Formula & Space group & System & Theory & Largest local magnetic moment (spin contribution) [Bohr magnetons] \\
\hline
PdNiF6 & R-3, no. 148 & strained +2.25% in shear between [0001] and [11-20] & LDA+U & 1.818 \\